pair of neutral Nb and Lu atoms in vacuum, lowest electronic state found, spin-unrestricted by scalar-relativistic CCSD(T) (remark: less sure, as one determinant describes the pair poorly; unlike r2SCAN's) -> net number of unpaired spins (1.8 Å apart) 2
amorphous In-Ga-Zn-O (In:Ga:Zn = 1:4:1), O atom (bonded to 4 Ga; 3.18 Å from the defect) at an O vacancy holding one H (charge +1; as H on metal; the missing O was bonded to 3 Ga; nearest metals Ga at 1.8 Å, Ga at 2.0 Å, Ga at 2.2 Å, Ga at 3.1 Å and Zn at 3.1 Å) by HSE06 on r²SCAN geometries (remark: such values missed their lab check; a learned potential made the glass) -> quadrupole coupling C_Q of ¹⁷O -3.11 MHz
aqueous-phase hydrolysis of the Sn-O linkage by H3O⁺ in the Sn(OH)3-OSn(OH)3 cluster representing SnO2, 6 further explicit waters, etchant at 1 mol/L, hydrolysis by LC-ωPBE-D3(BJ)/SMD//B3LYP-D4 (remark: this method missed its lab check; the metal has fewer neighbors than in many solids, so may react far more easily than its film; the metal may hold too few waters; ωB97M-V's barriers on metals are below measured ones; forms with a further bridge, which can be much lower, were left out) -> Gibbs energy barrier at 25 °C (largest rise from the reactants or any minimum reached first) 43.0 kJ/mol, log10 of the Eyring rate per bond in s⁻¹ (25 °C, 1 mol/L of etchant) 5.3
amorphous In-Ga-Zn oxide (In:Ga:Zn = 1:2:1), O atom (neighbours In at 2.05 Å (which has 5 O), In at 2.09 Å (6 O), Zn at 2.10 Å (4 O), In at 2.56 Å (5 O); 2.44 Å from the defect) at interstitial H (charge -1; as H on metal; nearest metals Zn at 1.7 Å, In at 2.0 Å, In at 2.6 Å, Zn at 3.0 Å and Ga at 3.1 Å) by r²SCAN ΔSCF (remark: not checked against measurements; a learned potential made the glass; usually not the lowest form at this charge; without the cell's charged background, about 0.2 eV higher per unit of positive charge) -> core-level O 1s binding-energy shift (relative to its element's mean in the defect-free film) -0.85 eV
a free-standing (101) film of 8 cation layers cut from polar orthorhombic (Pca21) ZrO2, polar axis c, with 3 × (O replaced by NH) on each face per 37 Å² cell, faces named by its polarization as cut by PBEsol on r²SCAN+rVV10 geometries (remark: not checked against measurements; the film left that phase as it relaxed, and what it became depends on the search) -> excess energy per surface area (mean of both faces, relative to the crystal and free NH3 and H2O at 0 K) 2.757 J/m², energy relative to the bulk monoclinic (P21/c) phase and free NH3 and H2O at 0 K 849.9 meV per cation, energy change from the bare film (per O replaced by NH, taking up NH3 and giving off H2O, negative if favorable) 0.751 eV
amorphous Si3N4 film surface with NH2 and NH site densities of 4.3 and 4.3 nm⁻², respectively, reaction N-H* + Si2H6 → N-SiH2(SiH3)* + H2, 1.16 nm² cell by HSE06-D3(BJ)//r²SCAN+rVV10 (remark: not checked against measurements; its edge-sharing tetrahedra may be unusually reactive; one patch of a glass that a learned potential made; the slab has a lower form) -> reaction energy (from the separated reactants to the adsorbed products) -0.80 eV, reaction energy (from the separated reactants to the separated products) -0.72 eV, desorption energy of the gaseous product 0.08 eV
C dangling bond back-bonded to three Si atoms near the Al2O3/4H-SiC(0001) interface, 1.0 Å into the 4H-SiC from interface 2, the C face, (000-1), of 4H-SiC against Al2O3, total charge 0, reaction: C-H → bare C + H in a nearby bond by HSE06 + transition-state theory with a kT/h prefactor (remark: one path at one site in one model; the bonds that change differ from those named; this method missed its lab check) -> log10 of the zero-point-corrected forward rate per second (at 125 °C) -24.0, log10 of the zero-point-corrected forward rate per second (at 400 °C) -8.7
NH3 + O → NH2 + OH reaction with all species adsorbed on Rh(111) by harmonic transition-state theory on r²SCAN+rVV10//rev-vdW-DF2 (remark: the same calculation in rev-vdW-DF2 missed its lab check on barriers; a lower minimum lies just before the saddle; the slab's lower magnetic state isn't used) -> log10 of the forward rate constant in s⁻¹ (200 °C, per site at unit coverages) 2.1, log10 of the forward rate constant in s⁻¹ (300 °C, per site at unit coverages) 3.9, log10 of the forward rate constant in s⁻¹ (400 °C, per site at unit coverages) 5.2
Si36O75H6 model of amorphous SiO2 with a 1:6 OH-to-Si ratio, reaction Si-O + HCl → Si-Cl + H-O of one molecule with one Si-O bond, at one 1.6 Å bond picked as typical, with the attacked Si bonded to 4 O, and the leaving O to 2 Si at an angle of 150° to the bond by rev-vdW-DF2 on r²SCAN+rVV10 geometries (remark: not checked against measurements; the glass is a bond-switching model) -> energy of the molecule beside the bond before it reacts (relative to the free gas and the empty glass) -0.40 eV
hydroxylated m-HfO2(-111) slab with 2.3 singly coordinated and 2.3 bridge-bonded OH groups per nm² of surface, N atom (bonded to 2 H and C, and to Hf of the surface) of intact adsorbed (3-aminopropyl)triethoxysilane, coverage 0.76 per nm² by r²SCAN on r²SCAN+rVV10 geometries (remark: partly dissociated, with a bond stretched by over 18%; a bond of the surface opens) -> Bader charge of N (ground state) -1.23 e, Bader charge of N (with the core hole, counting its charge) -1.26 e, adsorbate's gain of Bader electrons with the core hole (which overstates the charge transfer) 0.17
the gas-phase dissociative ionization e⁻ + InCl2(OMe) → InCl2⁺ + OCH3 + 2 e⁻ by ωB97M-V//ωB97X-D3(BJ) (remark: not checked against measurements) -> thermochemical threshold energy at 0 K 10.93 eV
gaseous Ca(dmamp)2, dmamp: 1-dimethylamino-2-methyl-2-propoxo by PBE0-D3(BJ) -> shortest Ca-O distance (centre to ligand) 2.121 Å, longest Ca-O distance (centre to ligand) 2.124 Å, shortest Ca-N distance (centre to ligand) 2.498 Å, longest Ca-N distance (centre to ligand) 2.510 Å, intrinsic atomic orbital charge on the central Ca 1.81 e, Bader charge on the central Ca 1.60 e
amorphous SiO2 film surface carrying 4.1 fluorine atoms per nm², reaction Si* + F* + SiH4(g) → SiH* + SiH3F(g) at a top Si atom (originally bonded to 3 O and 1 F), 1.45 nm² cell by RPBE//r²SCAN+rVV10 (remark: not checked against measurements; one patch of a glass that a learned potential made) -> reaction energy of the ligand's uptake 0.20 eV
the transition state of the gas-phase abstraction Rh(Me-amd)(CO)2 + OH → Rh(CH3NC(CH2)NCH3)(CO)2 + H2O, doublet path; Me-amd: N,N'-dimethylacetamidinate by ωB97X-D3(BJ) -> C-H distance (breaking bond) 1.46 Å, C-H Mayer bond order (breaking bond) 0.51, O-H distance (forming bond) 1.23 Å, O-H Mayer bond order (forming bond) 0.46
monoclinic InGaZnO4 in P2/m, #10, Pt_Ga center, Ga and Zn ordered in rows, charge +2, spin 1/2, about C1 symmetry, nucleus: Ga with 5 O at 1.85 to 2.17 Å, 3.42 Å from the atom with the most spin by HSE06 -> quadrupole coupling eQVzz/h of ⁶⁹Ga 22.4 MHz, field-gradient asymmetry η 0.89, net spin on the atom (in its Voronoi cell) 0.008 electrons, net s spin on the atom (in its PAW sphere) 0.001 electrons, net p spin on the atom (in its PAW sphere) 0.006 electrons, net d spin on the atom (in its PAW sphere) 0.005 electrons
gaseous Ni(CO)(N2)⁺, doublet, cation of: carbonyl(dinitrogen)nickel by ωB97X-D3(BJ) -> zero-point energy 0.428 eV, lowest harmonic wavenumber 67 cm-1, highest harmonic wavenumber 2509 cm-1
CH3C(CH2)NC(CH3)NCCH2 on Ni-terminated δ-Ni2Si(100), axes b < a < c by RPBE//rev-vdW-DF2 (remark: the same calculation in rev-vdW-DF2 missed its lab check) -> adsorption energy (negative if bound) -1.44 eV, formation energy (against CH4(g), NH3(g) and H2(g)) 10.05 eV
the gas-phase ion-pair formation e⁻ + W(OH)4 → W(OH)3⁺ + OH⁻ + e⁻ by PBE0-D3(BJ)//ωB97X-D3(BJ) (remark: not checked against measurements) -> thermochemical threshold energy at 0 K 9.10 eV
the transition state of the gas-phase ligand exchange AlH(CH3)2 + SiH2Cl2 → AlH2(CH3) + SiHCl2CH3, singlet path by ωB97X-D3(BJ) -> Al-C distance (breaking bond) 2.09 Å, Al-C Mayer bond order (breaking bond) 0.60, Si-H distance (breaking bond) 1.60 Å, Si-H Mayer bond order (breaking bond) 0.53, Al-H distance (forming bond) 1.70 Å, Al-H Mayer bond order (forming bond) 0.38
adsorbate-free anatase TiO2(101), ordered monolayer of the sulfonic acid C6H6O3S (R-SO3H → RSO3* + H*, R = phenyl, H* on a surface anion), 2.58 molecules per nm², 1 per cell by rev-vdW-DF2 -> mean number of bonds to the surface 2 per molecule, mean bond length from the molecule's O to the surface's Ti 2.13 Å
gas-phase dissociation InCl3(py) → InCl3 + pyridine, py: pyridine by r²SCAN-D4//ωB97X-D3(BJ) (remark: not checked against measurements) -> bond dissociation energy at 0 K 1.43 eV
fluorinated β-Ga2O3 (010) surface with an F coverage of 11.6 nm⁻², reaction Ga(OiPr)3* → Ga vacancy + Ga(OiPr)3(g) at a top Ga atom (originally bonded to 3 F and 2 O), 1.37 nm² cell by rev-vdW-DF2//r²SCAN+rVV10 (remark: not checked against measurements; a state may be metastable; the surface is metastable, as it has a lower form) -> desorption energy of the etch product 4.65 eV
amorphous In-Ga-Zn-O (In:Ga:Zn = 2:1:2), O atom (bonded to 3 In and 1 Zn; 3.48 Å from the defect) at interstitial H (charge +1; as a hydroxyl; nearest metals In at 2.6 Å, Zn at 2.7 Å, In at 2.7 Å, In at 2.7 Å and In at 2.8 Å) by HSE06 on r²SCAN geometries (remark: such values missed their lab check; a learned potential made the glass) -> quadrupole coupling C_Q of ¹⁷O -2.72 MHz
Ba-doped monoclinic Hf0.5Zr0.5O2 (P21/c) with Ba on 6.25% of cation sites and charge-compensating vacancies on 3.12% of O sites, clamped to the polar phase's (111) plane at -2% biaxial strain, in its own lowest orientation, one quasi-random Hf15Zr15Ba2O62 cell by PBEsol (remark: not checked against measurements) -> shortest edge of the pseudocubic cell 5.124 Å, middle edge of the pseudocubic cell 5.126 Å, longest edge of the pseudocubic cell 5.349 Å
tetragonal Hf0.5Zr0.5O2 (P42/nmc) whose cation sites are 6.25% La and 3.12% Ti and whose O sites are 1.56% vacant for charge compensation, stress-free, one quasi-random Zr15Hf14La2TiO63 cell by LDA (remark: not checked against measurements) -> shortest edge of the pseudocubic cell 5.054 Å, middle edge of the pseudocubic cell 5.073 Å, longest edge of the pseudocubic cell 5.118 Å
amorphous oxide of In and Zn in the atomic ratio 2:1, O atom (bonded to 4 In; 3.35 Å from the defect) at interstitial H (charge -1; as H on metal; nearest metals In at 1.9 Å, In at 1.9 Å, In at 3.0 Å, In at 3.1 Å and In at 3.4 Å) by LAK on r²SCAN geometries (remark: such values missed their lab check; a learned potential made the glass; the structure isn't a minimum in HSE06; usually not the lowest form at this charge) -> quadrupole coupling C_Q of ¹⁷O -1.50 MHz
amorphous In-Ga oxide (In:Ga = 3:1), O atom (of a hydroxyl; neighbours Ga at 1.91 Å (which has 5 O), Ga at 1.95 Å (5 O); H at 0.978 Å; 0.98 Å from the defect) at interstitial H (charge +1; as a hydroxyl; nearest metals Ga at 2.4 Å, In at 2.5 Å, Ga at 2.5 Å, In at 2.6 Å and In at 3.3 Å), 1 eV broadening, energy scale calibrated to ZnO's measured peak by LAK with a full core hole on r²SCAN geometries (remark: such values missed their lab check; a learned potential made the glass) -> onset of the O K-edge absorption (where the cross-section reaches 0.25 Mb) 534.25 eV, centroid of the O K-edge absorption (over 528 to 548 eV) 539.99 eV, peak energy of the O K-edge absorption (1st of 3 peaks) 536.4 eV, peak energy of the O K-edge absorption (2nd of 3 peaks) 539.6 eV, peak energy of the O K-edge absorption (3rd of 3 peaks) 547.2 eV
SiO2 on InGaZnO4 (both amorphous), In atom (bonded to 4 O at 1.95 to 2.20 Å; 3.1 Å from the defect's centre; 0.7 Å into the amorphous SiO2 from the interface) at an O vacancy with added H (charge +3; 1.2 Å into the amorphous InGaZnO4 from the interface) in a stack by r²SCAN ΔSCF on HSE06 geometries (remark: atoms' shifts narrowly missed their lab check; one small model of the interface; includes a wider rearrangement of the stack; atoms move off their sites; the passivant doesn't stay bonded at the defect; a final state kept from drawing electrons into an empty level; includes this model's interface dipole) -> core-level In 3d binding-energy shift (relative to the mean line inside the amorphous InGaZnO4 without the defect) 1.83 eV
fluorine substituting for oxygen in amorphous indium gallium zinc oxide (In:Ga:Zn = 3:1:2), at an O site originally bonded to Ga at 1.80 Å, In at 2.07 Å, In at 2.24 Å by HSE06 (remark: a learned potential made the glass; not checked against measurements; one site in one model; the ion has left its site, so it's more like an interstitial near a neutral vacancy) -> transition level below conduction band (+1/-1) -0.71 eV
amorphous oxide of Ga and Zn in the atomic ratio 1:2, O atom (neighbours Ga at 1.86 Å (which has 4 O), Zn at 1.95 Å (4 O), Zn at 1.97 Å (4 O), Zn at 2.20 Å (4 O)), defect-free, quenched sample 2 by LAK ΔSCF on r²SCAN geometries (remark: not checked against measurements; a learned potential made the glass) -> core-level O 1s binding-energy shift (relative to its element's mean in the defect-free film) 0.35 eV
the gas-phase ligand exchange Ta(CH3)3Cl2 + SiH2Cl2 → Ta(CH3)2Cl3 + SiH2ClCH3 by PW6B95-D3(BJ)//ωB97X-D3(BJ) (remark: not checked against measurements) -> reaction enthalpy at 298 K -69.8 kJ/mol
bare Mo(110), reaction AcOH → C2H3O* + O* + H* (in which further bonds part too; AcOH = acetic acid), 1.12 nm² cell, gas at 10 Pa by transition-state theory on r²SCAN+rVV10 (remark: this method missed its lab check on sticking probabilities; other bonds change too) -> log10 of the reverse rate constant in s⁻¹ (250 °C) -16.7